Simulation summary

r2SCAN run on HfZr2TiO8 in No. 3, ordering with P2 symmetry, 75% of pairs unlike finished: energy relative to the C222 order with 100% unlike pairs = 0.391 meV/atom